C13H16Ru (P212121) | r2SCAN+D3(BJ) (remark: doubtful: the cell isn't fully relaxed) | calculated band gap 3.3 eV
Ca2In (Cmc21) | MACE-MPA-0 (machine-learned potential) (remark: doubtful: it relaxed to a cell whose proportions differ from the given one's by over 8%) | formation energy -0.3 eV/atom
face-centered cubic Ar, under 2 GPa | r2SCAN+D3(BJ) (remark: doubtful) | hole mass (harmonic mean over directions) 1.833 m_e
Ni5In2Sn (I4/mmm) | PET-OMat-S (machine-learned potential) | volume 14 Å³/atom
ScTe (P63/mmc) | rSCAN | density of states within about 0.2 eV of the Fermi level 0.592 states/eV per atom
C10H7Bi3 (P-1), same cell size and shape as C10H7Sb3 | DFT-LDA | calculated smallest direct gap 0.874 eV
CaSO (Imm2) | DFT (PBEsol) | electron effective mass 0.47 m_e
MgPdGa (P21/c) | HISS | density of states within about 0.4 eV of the Fermi level 0.212 states/eV per atom
W (Pm-3n), -1.5% uniaxial strain along [110], other dimensions held | PET-OMat-S (machine-learned potential) | energy relative to the unstrained cell 5.290 meV/atom | uniaxial stress, positive in tension -7.009 GPa
cubic BaTiO3, shear strain of +1.5% between the [001] and [110] directions | GW (G₀W₀@PBE) | calculated smallest direct gap 3.104 eV [experiment: unstrained BaTiO3 (Pm-3m): band gap = 3.41 eV (thermal gap from high-temperature equilibrium conductivity (above 600 C), conductivity minimum vs PO2)]
InB4N5 (I-4) | SevenNet-l3i5 (machine-learned potential) (remark: without LO-TO splitting) | highest zone-center phonon 942 cm-1
TaTiSi (P-62m) | DFT (PBEsol) | density of states within about 0.2 eV of the Fermi level 0.843 states/eV per atom